Simulation summary

S substituting for Si at the (211) twin boundary in C11b WSi2, Si-site substitution at the loosest site, GB area per solute 0.85 nm² by DFT (r2SCAN) (remark: not checked against measurements) -> impurity segregation energy with respect to a substitutional lattice site in bulk WSi2 (negative if bound) -1.06 eV